Calculations on CdZnGe2As4 (I-4) with DD-RSH-CAM with spin-orbit coupling yield a calculated band gap of 0.71 eV. Calculations on GeSiSe3 (P21/c) with optB86b-vdW yield a calculated least direct gap of 1.61 eV. With r2SCAN meta-GGA, we obtain for the CaAu (111) surface (Cmcm) a work function of 3.06 eV. Calculations on the (11-20) surface of Zr2Ni3Si (P63/mmc) (no spin) with r2SCAN meta-GGA yield a surface energy of 2.18 J/m2. Calculations on YIrGa (Pnma) with r2SCAN meta-GGA yield an energy of formation of -0.94 eV/atom. Calculations on the Ga2SnTe (110) surface (I-42d) with r2SCAN meta-GGA (remark: on (110), next to Ga and Sn) yield a barrier to splitting gaseous H2 in r2SCAN of 0.763 eV, an energy of H2's fragments side by side in r2SCAN of -0.38 eV and a transition-state energy for splitting H2 in r2SCAN of 0.76 eV. With r²SCAN+rVV10, we obtain for ZnGaON (Pmn21) a net moment of 0.00 μB/atom. Calculations on Nd3BiO6 (Ia-3) with r2SCAN meta-GGA yield a bulk modulus of 130 GPa. With r2SCAN meta-GGA, we obtain for LuMoO4 (C2/c) a largest atomic moment of 0.46 μB, a magnetisation of 0.00 T and a lead of parallel spins over the best other order of -3 meV per magnetic atom. With r²SCAN+D4, we obtain for the BiSb7Te12 (001) surface (C2/m) a surface energy of 0.13 J/m2. With HSE06 hybrid DFT, we obtain for BaTaO2N (BTON) (P4/mmm) a calculated least direct gap of 1.54 eV and a calculated band gap with spin-orbit coupling of 1.43 eV. As measured, BaTaO2N (Pm-3m) has an optical gap of 1.9 eV (powder, optical absorption edge). With r²SCAN+rVV10, we obtain for Ag4Hg3Sn2Se9 (P1) an energy of formation of -0.26 eV/atom. Calculations on AgBSe2 (I-42d) with HSE06 hybrid DFT yield a calculated band gap of 2.65 eV. With r2SCAN meta-GGA, we obtain for TiNbB2 (Amm2) a bulk modulus of 244 GPa. Calculations on Pb31VSe32 (I4/mmm) with r²SCAN+rVV10 yield a volume of 28.6 Å³/atom. With r2SCAN meta-GGA, we obtain for the Y2In (100) surface (P63/mmc) a surface energy of 0.95 J/m2.